Calculated properties

With rev-vdW-DF2, we obtain for a neutral platinum-on-selenium antisite (site 3 of 6) in PtSnSSe3 [Pm, #6] (simulation box of 24 atoms) a displacement d_max of the most displaced host atom of 0.315 Å.